When a neutral missing Ag atom (v_Ag) (site 5 of 5) in Ag5CuAl4 intermetallic in No. 6 (40-atom supercell, referenced to the pure elements) is calculated with DFT-PBEsol, the defect formation energy is 0.98 eV.
We ran SOGGA on a neutral I vacancy (site 2 of 2) in SnI2O6F2 in P21 (44-atom cell, from the pure elements) (remark: doubtful: it includes the strain energy of another functional's geometry) and found that its defect formation energy is 3.88 eV.
We ran WC on neutral As on the Mn site (As_Mn) in ZnMnAsO in No. 129 (32-atom supercell, referenced to the pure elements) (remark: doubtful: it includes the strain energy of another functional's geometry) and found that its defect formation energy is 2.28 eV.
We ran DFT-PBEsol on a neutral Zr-on-Pd antisite (site 1 of 5) in ZrTi3Pd12 in P4/mmm (32-atom cell, from the pure elements) and found that its defect formation energy is 1.96 eV.
We ran r²SCAN+D3(BJ) on neutral Ga on the Al site (Ga_Al) (site 1 of 2) in ordered Ga0.75Al0.25As0.125Sb0.875 in No. 156 (48-atom supercell, referenced to the pure elements) (remark: doubtful: it includes the strain energy of another functional's geometry) and found that its defect formation energy is 0.05 eV.
We ran DFT-r2SCAN on a neutral missing Ni atom (v_Ni) in Sr2NiCu intermetallic in No. 160 (28-atom supercell, referenced to the pure elements) and found that its defect formation energy is 0.30 eV.
We ran SG4 on a neutral native Si interstitial (Si_i) in ordered Sn0.25Ge0.5625Si0.1875 in No. 1 (32-atom supercell, referenced to the pure elements) (remark: doubtful: it includes the strain energy of another functional's geometry) and found that its defect formation energy is 1.45 eV.
We ran DFT (LDA) on a neutral missing Sb atom (v_Sb) in BiSbTe in No. 62 (24-atom supercell, referenced to the pure elements) (remark: doubtful: it includes the strain energy of another functional's geometry) and found that its defect formation energy is 1.36 eV.
When neutral Cd on the Zn site (Cd_Zn) in ordered Cd0.5Zn0.5Se in No. 122 (32-atom supercell, referenced to the pure elements) is calculated with DFT-r2SCAN, the defect formation energy is 0.25 eV.
When neutral Nb on the Ta site (Nb_Ta) in HfTaNb intermetallic in No. 156 (27-atom supercell, referenced to the pure elements) is calculated with DFT-HSE06 (remark: doubtful: it includes the strain energy of another functional's geometry), the defect formation energy is -0.06 eV.
We ran DFT-r2SCAN on neutral Sc on the Rh site (Sc_Rh) in ScRhZn4 intermetallic in No. 216 (24-atom supercell, referenced to the pure elements) and found that its defect formation energy is 2.00 eV.
When a neutral V-on-Hf antisite (site 1 of 3) in VHf3TaS10 in P3m1 (45-atom cell, from the pure elements) is calculated with MACE-MPA-0 (machine-learned potential) (remark: doubtful: it includes the strain energy of another functional's geometry), the defect formation energy is 2.25 eV.
When neutral Mg on the Ir site (Mg_Ir) in MgIrO4 (magnesium iridium oxide) in No. 14 (24-atom supercell, referenced to the pure elements) is calculated with SevenNet-l3i5 (machine-learned potential), the defect formation energy is -0.16 eV.
We ran r²SCAN+rVV10 on a neutral Li interstitial (Li_i) in spinel Sc2MnS4 (28-atom supercell, referenced to the pure elements) (remark: not the ground state) and found that its defect formation energy is -0.53 eV.
When a neutral missing Ba atom (v_Ba) in BaPtAl2 intermetallic in No. 160 (32-atom supercell, referenced to the pure elements) is calculated with DFT-PBEsol, the defect formation energy is 2.15 eV.
We ran SCAN+rVV10 on a neutral O vacancy in La2OS2 in Ibam (30-atom cell, from the pure elements) (remark: doubtful: it includes the strain energy of another functional's geometry) and found that its defect formation energy is 5.77 eV.
We ran DFT-r2SCAN on a neutral Si vacancy (site 2 of 8) in SnGeSi8 in P1 (30-atom cell, from the pure elements) and found that its defect formation energy is 2.66 eV.
We ran DFT-PBEsol on a neutral native Pt interstitial (Pt_i) in Sr8PtBi5 intermetallic in No. 82 (28-atom supercell, referenced to the pure elements) and found that its defect formation energy is -0.50 eV.
When neutral Ag on the Pd site (Ag_Pd) in Pd2AgZn intermetallic in No. 225 (32-atom supercell, referenced to the pure elements) is calculated with DFT (LDA) (remark: doubtful: it includes the strain energy of another functional's geometry), the defect formation energy is 0.56 eV.
When a neutral missing Pt atom (v_Pt) (9-fold site) in ThPtAl intermetallic in No. 157 (54-atom supercell, referenced to the pure elements) is calculated with DFT-r2SCAN, the defect formation energy is 3.51 eV.
When a neutral missing Sn atom (v_Sn) in ordered BaAg2Sn0.5Ge1.5 in No. 115 (40-atom supercell, referenced to the pure elements) is calculated with PET-MAD-S 1.6 (machine-learned potential), the defect formation energy is 0.95 eV.
We ran MACE-MPA-0 (machine-learned potential) on a neutral Si vacancy (site 1 of 3) in Pt2Ni12Si7 in P-6 (42-atom cell, from the pure elements) and found that its defect formation energy is 2.58 eV.
When a neutral native Ga interstitial (Ga_i) in BaGaAlS4 (barium gallium aluminum sulfide) in No. 125 (28-atom supercell, referenced to the pure elements) is calculated with DFT-HSE06 (remark: doubtful: it includes the strain energy of another functional's geometry), the defect formation energy is 2.12 eV.
When a neutral native Ag interstitial (Ag_i) in Ag5F3Br2 in No. 12 (30-atom supercell, referenced to the pure elements) is calculated with DFT (LDA) (remark: doubtful: it includes the strain energy of another functional's geometry), the defect formation energy is 0.25 eV.